First-principles data

crystal	symmetry	case	theory	density of states N(E) averaged over approximately EF ± 0.4 eV [states/eV per atom]
Nb4SnC2P	P-6m2, #187	Bi(Sn), substituted fraction x = 1/4	PBEsol	0.431